Computed values

Crystal & Space group & Functional & Magnetic moment [μ_B/atom] \\
\hline
yttrium nitride (Y4N3) & I-43m & PBEsol & 0.00 \\
titanium ruthenium silicide (TiRuSi) & P-62m & PBEsol & 0.00 \\